Simulation summary

According to PBEsol, a neutral vacant strontium site in SrAl4 in I4/mmm (supercell size: 25 atoms) has a density of states within about 0.4 eV of the Fermi level of 0.285 states/eV per atom.

According to r2SCAN, a two-dimensional crystal of aluminum monoselenide (AlSe) in C2/m (number of layers: 2) has an ionization potential of 5.20 eV.

At the PBEsol level, InGaN2 in Pmn21 shows a shear modulus (Hill average) of 74.97 GPa and a Young's modulus (Hill average) of 193.9 GPa.

According to PBE+D3(BJ), WMoTe4 in C2/m has a formation energy of -0.17 eV/atom.

At the r2SCAN level, a neutral vacant platinum site in PtPdGe2 in Pmn2_1 (supercell size: 32 atoms) shows a density of states within about 0.4 eV of the Fermi level of 0.282 states/eV per atom.

At the r2SCAN+rVV10 level, Hf3VSe8 in C2/m (remark: doubtful) shows a density of states within about 0.4 eV of the Fermi level of 0.420 states/eV per atom.

According to PBEsol, Sc2InAlGaN5 in Imm2 has a mean electronic relative permittivity of 8.600 and a long-wavelength refractive index (mean over directions) of 2.933.

At the PBE+D3(BJ) level, the (100) surface of CdSb2 in Pna21 (11.3 Å film) shows an ionization potential of 4.31 eV.

At the PBE level, AlGaIn2O6 in R3 shows a volume of 11.1 Å³/atom.

According to r2SCAN, a (111)-oriented surface of AuCu3-type ScIn3 (slab thickness = 7.7 Å) (remark: doubtful: it includes the strain energy of another functional's geometry) has a surface energy of 0.66 J/m2.

At the PBE level, a (010)-oriented surface of Ga4Al2Sb3As3 in Cm (slab thickness = 12.5 Å) (remark: doubtful: it includes the strain energy of another functional's geometry) shows a surface energy of 0.53 J/m2.

At the PBEsol level, the (10-10) surface of TaN in P63/mmc (12.5 Å film) shows a surface energy of 2.42 J/m2.

At the PBEsol level, a sheet of SnSb2Te4 in R-3m (2 layers) shows an electron affinity of 4.40 eV.

At the r2SCAN level, In4Ga2As5P in Cm shows a hole mass (harmonic mean over directions) of 0.069 m_e and an energy of mixing from In2GaP3 and In2GaAs3 in the Imm2 structure of 5.495 meV/atom.

According to PBE, the (110) surface of rock-salt TiN in Fm-3m (4.5 Å film) has a density of states within about 0.2 eV of the Fermi level of 0.558 states/eV per atom.

At the PET-OMAD-S (machine-learned potential) level, a (10-11)-oriented surface of trigonal tellurium (slab thickness = 9.5 Å) shows a surface energy of 0.10 J/m2.

According to r2SCAN, a (110)-oriented surface of CoCuAl in I4mm (slab thickness = 4.0 Å) has a theoretical band gap of 0.00 eV.

According to SCAN, S substituting for Br in Cs2PdBr4 in P4/mmm (1 in 16) has a net spin moment of the cell of 1 μB and a largest spin moment on one atom of 0.483 μB.

At the PBEsol level, Zn3CdO4 in Pm-3m shows a density of states within about 0.4 eV of the Fermi level of 0.032 states/eV per atom, a shear modulus (Hill average) of 60.22 GPa, a Young's modulus (Hill average) of 161.9 GPa, a highest zone-centre vibration of the computed cell of 538.0 cm⁻¹, a Poisson's ratio (Hill average) of 0.344 and a longitudinal speed of sound in a polycrystal of 5.933 km/s.

At the PET-OMat-S (machine-learned potential) level, Ta2W2Mo in Cm shows a shear modulus (Hill average) of 82.13 GPa, a Young's modulus (Hill average) of 221.3 GPa, a Poisson's ratio (Hill average) of 0.347, a longitudinal speed of sound in a polycrystal of 4.640 km/s, a transverse speed of sound in a polycrystal of 2.244 km/s and an elastic Debye temperature of 293.1 K.

According to PET-MAD-S 1.6 (machine-learned potential), Pt2GeSi in Pmma (remark: without LO-TO splitting) has a highest zone-center phonon of 321 cm-1.

According to PBEsol, a neutral vacant lanthanum site in orthorhombic lanthanum scandate (40-atom cell, μ_i = μ_i(pure element)) has a formation energy of 12.59 eV.

At the PBE level, Zr substituting for Lu in YLuSe2F2 in R-3m (1 in 4) (remark: doubtful) shows a net spin moment of the cell of 0.111 μB and a largest spin moment on one atom of 0.044 μB.

According to PBEsol, the (10-10) surface of wurtzite InSb in P63mc (11.9 Å film) has a theoretical band gap of 0.56 eV. When bulk InSb (sphalerite, F-43m) is measured, the band gap is 0.17 eV (300 K, direct).

At the r2SCAN level, NbPt2Al3 in Pmc2_1 shows a theoretical band gap of 0.00 eV.

According to MACE-MPA-0 (machine-learned potential), CdAl2HfO6 in P-3m1 has a shear modulus (Hill average) of 58.82 GPa, a Young's modulus (Hill average) of 157.5 GPa, an elastic constant C11 of 205.6 GPa, an elastic constant C12 of 116.4 GPa, an elastic constant C13 of 139.7 GPa and an elastic constant C33 of 298.8 GPa.

At the PBE level, a (110)-oriented surface of HfSnS4 in Imma (slab thickness = 7.7 Å) (remark: doubtful: it includes the strain energy of another functional's geometry) shows a surface energy of 0.35 J/m2.

According to rSCAN, CoPtCu in P3m1 (remark: doubtful: it includes the strain energy of another functional's geometry) has a formation energy of 0.02 eV/atom.

According to HSE06@PBE, the (010) surface of Li3Al2GaO6 in C2/m (8.5 Å film) has a theoretical smallest direct gap of 5.121 eV.

At the PBEsol level, ScBr2Cl in Pm shows a shear modulus (Hill average) of 6.63 GPa, a Young's modulus (Hill average) of 16.11 GPa, a highest zone-centre vibration of the computed cell of 333.3 cm⁻¹, a Poisson's ratio (Hill average) of 0.215, a longitudinal speed of sound in a polycrystal of 2.386 km/s and a transverse speed of sound in a polycrystal of 1.439 km/s.

At the PBE level, a (11-20)-oriented surface of KInS2 in R-3m (slab thickness = 7.8 Å) (remark: doubtful: it includes the strain energy of another functional's geometry) shows a surface energy of 0.14 J/m2.

According to PBEsol, a (100)-oriented film of SnGeO4 (film thickness ca. 10 Å, Miller indices {110} in the underlying tetragonal lattice, S substitution at the outermost O positions) has a work function of 5.81 eV.